[LDA] Sc6Co3RuNi2 (space group I4mm) (remark: doubtful: it includes the strain energy of another functional's geometry): energy of mixing from Sc3Ru2Ni and Sc3Co2Ni in the P4/mmm structure = -7.433 meV/atom